First-principles data

crystal  symmetry  system  functional  result
Sc4GeS2  Cmcm, No. 63  -  PBEsol  phonon-limited resistivity at 300 K along the best direction 74.61 μΩ cm; ratio of the highest to the lowest resistivity by direction 1.70; phonon-limited resistivity at 77 K by Ziman's formula 16.94 μΩ cm; rise of the phonon-limited resistivity with temperature at 300 K 0.366 % per K; Drude lifetime of the electrons at 300 K 8.8 fs; plasma energy in PBEsol 2.34 eV
Ni7Zn2Ga3  Fmmm  -  PBEsol  phonon-limited resistivity at 300 K along the best direction 5.41 μΩ cm; ratio of the highest to the lowest resistivity by direction 2.42; phonon-limited resistivity at 77 K by Ziman's formula 1.27 μΩ cm; rise of the phonon-limited resistivity with temperature at 300 K 0.364 % per K; Drude lifetime of the electrons at 300 K 24.4 fs; plasma energy in PBEsol 4.89 eV
Nd3Cu4Si4  Immm  -  r²SCAN  phonon-limited resistivity at 300 K along the best direction 23.78 μΩ cm
ScO  Pmmn, No. 59  -  r²SCAN  phonon-limited resistivity at 300 K along the best direction 24.88 μΩ cm
La2Rh4Ga3  Cmce, No. 64  -  r²SCAN  phonon-limited resistivity at 300 K along the best direction 56.22 μΩ cm
PrMo2Si2C  P4/mmm, No. 123  -  r²SCAN  phonon-limited resistivity at 300 K along the best direction 50.79 μΩ cm
NiB  Cmcm, No. 63  -  r²SCAN  phonon-limited resistivity at 300 K along the best direction 8.25 μΩ cm
Y3Cu4Si4  Immm  -  r²SCAN  phonon-limited resistivity at 300 K along the best direction 13.13 μΩ cm
Nd2Ta3Si4  P21/c, No. 14  -  r²SCAN  phonon-limited resistivity at 300 K along the best direction 57.67 μΩ cm
1H-CaAlSi  P-6m2  -  r²SCAN  phonon-limited resistivity at 300 K along the best direction 35.58 μΩ cm
rocksalt ZrC  -  -  PBEsol  phonon-limited resistivity at 300 K along the best direction 16.07 μΩ cm; ratio of the highest to the lowest resistivity by direction 1.00; phonon-limited resistivity at 77 K by Ziman's formula 0.79 μΩ cm; rise of the phonon-limited resistivity with temperature at 300 K 0.515 % per K; Drude lifetime of the electrons at 300 K 29.6 fs; plasma energy in PBEsol 3.21 eV
Zr2TcIn  Fm-3m, No. 225  spin-orbit: if heavy  r²SCAN  phonon-limited resistivity at 300 K along the best direction 71.90 μΩ cm; ratio of the highest to the lowest resistivity by direction 1.00; phonon-limited resistivity at 77 K by Ziman's formula in r2SCAN, with any correction for spin-orbit coupling 12.94 μΩ cm; rise of the phonon-limited resistivity with temperature at 300 K in r2SCAN, with any correction for spin-orbit coupling 0.353 % per K; Drude lifetime of the electrons at 300 K in r2SCAN, with any correction for spin-orbit coupling 8.6 fs; plasma energy in r2SCAN, with any correction for spin-orbit coupling 2.82 eV
BaAgO2  P4/mmm  -  r²SCAN  phonon-limited resistivity at 300 K along the best direction 15.63 μΩ cm
NaCl-type LaSe  -  -  PBEsol  phonon-limited resistivity at 300 K along the best direction 17.54 μΩ cm; ratio of the highest to the lowest resistivity by direction 1.00; phonon-limited resistivity at 77 K by Ziman's formula 3.39 μΩ cm; rise of the phonon-limited resistivity with temperature at 300 K 0.348 % per K; Drude lifetime of the electrons at 300 K 9.2 fs; plasma energy in PBEsol 5.49 eV
Sc4S3  Cmmm, No. 65  -  PBEsol  phonon-limited resistivity at 300 K along the best direction 29.16 μΩ cm; ratio of the highest to the lowest resistivity by direction 2.36; phonon-limited resistivity at 77 K by Ziman's formula 4.52 μΩ cm; rise of the phonon-limited resistivity with temperature at 300 K 0.387 % per K; Drude lifetime of the electrons at 300 K 14.5 fs; plasma energy in PBEsol 2.92 eV
NiAs-type ScTe  P63/mmc  -  PBEsol  phonon-limited resistivity at 300 K along the best direction 34.37 μΩ cm; ratio of the highest to the lowest resistivity by direction 1.58; phonon-limited resistivity at 77 K by Ziman's formula 7.85 μΩ cm; rise of the phonon-limited resistivity with temperature at 300 K 0.357 % per K; Drude lifetime of the electrons at 300 K 10.3 fs; plasma energy in PBEsol 3.23 eV
Sc2GaAs  Cmcm, No. 63  -  PBEsol  phonon-limited resistivity at 300 K along the best direction 26.61 μΩ cm; ratio of the highest to the lowest resistivity by direction 3.72; phonon-limited resistivity at 77 K by Ziman's formula 5.18 μΩ cm; rise of the phonon-limited resistivity with temperature at 300 K 0.371 % per K; Drude lifetime of the electrons at 300 K 14.1 fs; plasma energy in PBEsol 3.02 eV
Pd5ZnP  P4/mmm, No. 123  -  PBEsol  phonon-limited resistivity at 300 K along the best direction 11.54 μΩ cm; ratio of the highest to the lowest resistivity by direction 1.26; phonon-limited resistivity at 77 K by Ziman's formula 2.39 μΩ cm; rise of the phonon-limited resistivity with temperature at 300 K 0.358 % per K; Drude lifetime of the electrons at 300 K 17.6 fs; plasma energy in PBEsol 4.56 eV
LiCu2Ga4  P4/mmm, No. 123  -  PBEsol  phonon-limited resistivity at 300 K along the best direction 7.19 μΩ cm; ratio of the highest to the lowest resistivity by direction 1.39; phonon-limited resistivity at 77 K by Ziman's formula 1.46 μΩ cm; rise of the phonon-limited resistivity with temperature at 300 K 0.355 % per K; Drude lifetime of the electrons at 300 K 10.4 fs; plasma energy in PBEsol 7.72 eV
Ca2Zn5Ge  P21/m, No. 11  -  r²SCAN  phonon-limited resistivity at 300 K along the best direction 19.01 μΩ cm; ratio of the highest to the lowest resistivity by direction 5.67; phonon-limited resistivity at 77 K by Ziman's formula in r2SCAN 6.66 μΩ cm; rise of the phonon-limited resistivity with temperature at 300 K in r2SCAN 0.353 % per K; Drude lifetime of the electrons at 300 K in r2SCAN 12.1 fs; plasma energy in r2SCAN 3.32 eV
ZrTiTe4  P2/m, No. 10  -  PBEsol  phonon-limited resistivity at 300 K along the best direction 40.69 μΩ cm; ratio of the highest to the lowest resistivity by direction 2.06; phonon-limited resistivity at 77 K by Ziman's formula 8.53 μΩ cm; rise of the phonon-limited resistivity with temperature at 300 K 0.355 % per K; Drude lifetime of the electrons at 300 K 9.6 fs; plasma energy in PBEsol 3.22 eV
NbMn2Ni9  P4/mmm, No. 123  -  PBEsol  phonon-limited resistivity at 300 K along the best direction 22.88 μΩ cm; mean spin polarisation of a current that phonons alone scatter 28 %; size of the mean spin polarisation of a current that phonons alone scatter 28 %; largest spin polarisation along any direction of a current that phonons alone scatter 56 %
Fe6Ga2B  P-62m, No. 189  -  PBEsol  phonon-limited resistivity at 300 K along the best direction 14.59 μΩ cm; mean spin polarisation of a current that phonons alone scatter 89 %; size of the mean spin polarisation of a current that phonons alone scatter 89 %; largest spin polarisation along any direction of a current that phonons alone scatter 92 %
ScZrN2  P4/mmm  -  PBEsol  phonon-limited resistivity at 300 K along the best direction 9.25 μΩ cm; ratio of the highest to the lowest resistivity by direction 1.06; phonon-limited resistivity at 77 K by Ziman's formula 0.46 μΩ cm; rise of the phonon-limited resistivity with temperature at 300 K 0.491 % per K; Drude lifetime of the electrons at 300 K 11.4 fs; plasma energy in PBEsol 6.68 eV
YFe10Si2  C2/m, No. 12  -  PBEsol  phonon-limited resistivity at 300 K along the best direction 74.67 μΩ cm; mean spin polarisation of a current that phonons alone scatter 58 %; size of the mean spin polarisation of a current that phonons alone scatter 58 %; largest spin polarisation along any direction of a current that phonons alone scatter 68 %
LaTe3  Cmcm, No. 63  -  PBEsol  phonon-limited resistivity at 300 K along the best direction 20.74 μΩ cm; ratio of the highest to the lowest resistivity by direction 63.82; phonon-limited resistivity at 77 K by Ziman's formula 6.94 μΩ cm; rise of the phonon-limited resistivity with temperature at 300 K 0.341 % per K; Drude lifetime of the electrons at 300 K 4.8 fs; plasma energy in PBEsol 5.63 eV
BaAg4Al6  P-6m2  -  PBEsol  phonon-limited resistivity at 300 K along the best direction 11.09 μΩ cm; ratio of the highest to the lowest resistivity by direction 2.22; phonon-limited resistivity at 77 K by Ziman's formula 2.74 μΩ cm; rise of the phonon-limited resistivity with temperature at 300 K 0.366 % per K; Drude lifetime of the electrons at 300 K 14.5 fs; plasma energy in PBEsol 4.39 eV
Sc5Sn4  Cmce, No. 64  -  r²SCAN  phonon-limited resistivity at 300 K along the best direction 30.68 μΩ cm
Pd5BiSe2  I4/mmm  -  PBEsol  phonon-limited resistivity at 300 K along the best direction 37.22 μΩ cm; ratio of the highest to the lowest resistivity by direction 3.32; phonon-limited resistivity at 77 K by Ziman's formula 10.32 μΩ cm; rise of the phonon-limited resistivity with temperature at 300 K 0.344 % per K; Drude lifetime of the electrons at 300 K 5.8 fs; plasma energy in PBEsol 4.15 eV
CaTaN2  R-3m, No. 166  -  PBEsol  phonon-limited resistivity at 300 K along the best direction 33.23 μΩ cm; ratio of the highest to the lowest resistivity by direction 1.76; phonon-limited resistivity at 77 K by Ziman's formula 5.39 μΩ cm; rise of the phonon-limited resistivity with temperature at 300 K 0.410 % per K; Drude lifetime of the electrons at 300 K 4.2 fs; plasma energy in PBEsol 5.45 eV
Zr3Cu4Si4  Immm  -  r²SCAN  phonon-limited resistivity at 300 K along the best direction 35.33 μΩ cm
Hf3ZrN4  Pm-3m, No. 221  -  PBEsol  phonon-limited resistivity at 300 K along the best direction 10.81 μΩ cm; ratio of the highest to the lowest resistivity by direction 1.00; phonon-limited resistivity at 77 K by Ziman's formula 1.22 μΩ cm; rise of the phonon-limited resistivity with temperature at 300 K 0.423 % per K; Drude lifetime of the electrons at 300 K 5.4 fs; plasma energy in PBEsol 9.14 eV